A Ga atom (in C2H5Ga; bonded to C, and to 3 Pd of the surface) of reacted GaEt3 (split into C2H5Ga (on Pd) and 2 × C2H5 (on Pd)) on pristine palladium (111) substrate (adsorbed at an areal density of 0.95/nm²) was studied in r²SCAN+rVV10 (remark: other products may be lower), where its Ga–C bond length equals 1.97 angstrom, its distance from Ga to the nearest surface Pd atom equals 2.39 angstrom, its maximum Ga–Pd bond distance to the substrate equals 2.45 angstrom and its z − z(top heavy atom of the adsorbate-free surface) equals 1.8 angstrom.